Simulation summary

A 2D slab of V3Te2 (space group I4/mmm) (3 layers thick) was studied in HSE06+D3(BJ), where its electronic density of states near the Fermi level (within about 0.2 eV) equals 0.553 states/eV per atom.

Within HSE06, the (110) ZrIrPdAl surface (space group F-43m) (9.0 Å thick layer) is found to have an electronic density of states near the Fermi level (within about 0.2 eV) of 0.458 states/eV per atom.

Co3Ag2Al (space group C2/m) was studied in r2SCAN, where its electronic density of states near the Fermi level (within about 0.2 eV) equals 0.503 states/eV per atom, its spin polarisation near the Fermi level equals -46.21 % and its highest spin moment of any atom equals 1.954 μB.

the (10-11) Y4Pd2Ag surface (space group R-3m) (12.6 Å thick layer) was studied in r2SCAN, where its electronic density of states near the Fermi level (within about 0.2 eV) equals 0.743 states/eV per atom.

Within HSE06, the (10-10) Y3NiIn2Ga3 surface (space group P-62m) (12.3 Å thick layer) is found to have an electronic density of states near the Fermi level (within about 0.2 eV) of 0.428 states/eV per atom.

Within r2SCAN+rVV10, the (110) TaRuCoZn surface (space group F-43m) (16.9 Å thick layer) is found to have an electronic density of states near the Fermi level (within about 0.2 eV) of 0.415 states/eV per atom.

K2AlF6 (space group P-3m1) was studied in r2SCAN+D3(BJ)-ATM (remark: doubtful: a missing or small moment may come from starting with too little spin, or none), where its electronic density of states near the Fermi level (within about 0.2 eV) equals 1.415 states/eV per atom.

Within rev-vdW-DF2, a sheet of TaSe2 (space group P-6m2) (2 layers) is found to have an electronic density of states near the Fermi level (within about 0.2 eV) of 0.814 states/eV per atom.

The (0001) surface of FeCu2Al4 (space group R-3m) (6.6 Å film) was studied in WC, where its electronic density of states near the Fermi level (within about 0.2 eV) equals 0.453 states/eV per atom, its spin polarisation near the Fermi level equals 15.45 % and its highest spin moment of any atom equals 0.504 μB.

Within HSE06, the (101) surface of NbV4Mn5 (space group P4/mmm) (5.6 Å film) is found to have an electronic density of states near the Fermi level (within about 0.2 eV) of 0.472 states/eV per atom.

the (10-10) Hf2ZnC surface (space group P63/mmc) (5.6 Å thick layer) was studied in LDA, where its electronic density of states near the Fermi level (within about 0.2 eV) equals 0.823 states/eV per atom.

Within PBEsol, the (001) surface of PtCu2 (space group I41/amd) (22.3 Å film) is found to have an electronic density of states near the Fermi level (within about 0.2 eV) of 0.505 states/eV per atom.

the (100) Mg4AgCu surface (space group I422) (13.0 Å thick layer) was studied in r2SCAN, where its electronic density of states near the Fermi level (within about 0.2 eV) equals 0.430 states/eV per atom.

Within HSE12s, Ca2YGa6 (space group P6/mmm) (remark: doubtful) is found to have an electronic density of states near the Fermi level (within about 0.2 eV) of 0.347 states/eV per atom.

the (101) VPt surface (space group P4/mmm) (15.4 Å thick layer) was studied in HSE06, where its electronic density of states near the Fermi level (within about 0.2 eV) equals 0.624 states/eV per atom.

Within HSE06, the (11-20) surface of MnFePdNi (space group P3m1) (7.7 Å film) is found to have an electronic density of states near the Fermi level (within about 0.2 eV) of 0.270 states/eV per atom, a spin polarisation near the Fermi level of 9.48 % and a highest spin moment of any atom of 4.016 μB.